1. orthorhombic GeSc₂Se₂Te₂ (Imm2), uniaxially strained by -3.6% along [001]: PBE computed VBM–CBM gap 0.36 eV
2. monoclinic LiAgF₄ (P2₁/c), uniaxially strained by +4.5% along [100]: r2SCAN (remark: doubtful) hole effective mass (harmonic mean over directions) 5.128 m₀